Simulation summary

## MoCr2PtN (space group P4/mmm)
DFT-r2SCAN results
wavelength of the reflectance dip: 400 nm
minimum reflectance of the dip: 48 %

## HoCo2Si2 (space group I4/mmm)
DFT-r2SCAN results
wavelength of the reflectance dip: 480 nm
minimum reflectance of the dip: 38 %

## La2Pd3Cu (space group Pmm2)
DFT-r2SCAN results
wavelength of the reflectance dip: 710 nm
minimum reflectance of the dip: 43 %

## La₂CoCu (space group No. 123)
DFT-r2SCAN results
wavelength of the reflectance dip: 630 nm
minimum reflectance of the dip: 45 %

## BaIr₂B₂ (space group No. 70)
DFT-r2SCAN results
wavelength of the reflectance dip: 690 nm
minimum reflectance of the dip: 38 %

## NiZn₂ (space group No. 63)
DFT-r2SCAN results
wavelength of the reflectance dip: 470 nm
minimum reflectance of the dip: 44 %

## Sc₂ZnSb (space group No. 38)
DFT-r2SCAN results
wavelength of the reflectance dip: 720 nm
minimum reflectance of the dip: 37 %

## Hf3Rh4Zn (space group P4/mmm)
DFT-r2SCAN results
wavelength of the reflectance dip: 530 nm
minimum reflectance of the dip: 37 %

## Pt₅ZnGe (space group No. 123)
DFT-r2SCAN results
wavelength of the reflectance dip: 620 nm
minimum reflectance of the dip: 58 %

## Mg₁₅Zr (space group No. 187)
DFT-r2SCAN results
wavelength of the reflectance dip: 550 nm
minimum reflectance of the dip: 77 %

## Ru₃Pt (space group No. 187)
DFT-r2SCAN results
wavelength of the reflectance dip: 490 nm
minimum reflectance of the dip: 68 %

## CrFe₂ (space group No. 139)
DFT-r2SCAN results
wavelength of the reflectance dip: 630 nm
minimum reflectance of the dip: 52 %